| crystal | case | method | remark | result |
|---|---|---|---|---|
| zinc-blende ZnSe | N_Se–V_Se center, in the q = -1 charge state | r²SCAN | - | net atomic charge from Bader analysis for one Zn atom 1.6 Å from the center of the defect 0.88 e; Zn Bader charge averaged over 2 atoms located 2.8 Å from the center of the defect 0.92 e; Zn Bader charge averaged over 2 atoms located 2.9 Å from the center of the defect 0.57 e; Se Bader charge averaged over 2 atoms located 3.2 Å from the center of the defect -0.82 e; net atomic charge from Bader analysis for one Zn atom 3.7 Å from the center of the defect 0.53 e; net atomic charge from Bader analysis for one Zn atom 3.9 Å from the center of the defect 0.90 e |
| α-Al2O3(0001) with mixed termination after chlorination, 5.1 terminal Cl and 5.1 bridging OH per square nanometre | Zn atom (in C2H5Zn; bonded to C, and to 2 O of the surface) of the adsorbed product of the step O-H* + ZnEt2 → O-ZnEt* + C2H6, surface concentration Γ = 0.73 nm⁻² | r2SCAN on r2SCAN+rVV10 geometries | the product may have lower forms | ground-state partial charge on Zn from Bader analysis 0.91 e; q_Bader(Zn) with the core hole (hole charge included) 1.45 e; number of electrons gained by the adsorbate on core-hole formation from Bader analysis, which overestimates the charge transfer 0.25 |
| fluorinated w-ZnO(10-10), 11.9 F nm⁻² | surface Zn atom (bonded to 2 F and O, and to 2 F of the adsorbate; 2.6 Å below the adsorbate-free surface's top heavy atom) beside reacted MoF6 (split into F5MoO (with O from the slab, on Zn) and F (on Zn)), surface concentration Γ = 0.75 nm⁻² | r2SCAN on r2SCAN+rVV10 geometries | the surface is metastable, as it has a lower form; other products may be lower | ground-state partial charge on Zn from Bader analysis 1.45 e; q_Bader(Zn) with the core hole (hole charge included) 2.06 e |